Task: estimate the PW91 result for orthorhombic VTiSi4 (F222, orthorhombic).
Answer: density of states within about 0.2 eV of the Fermi level 0.328 states/eV per atom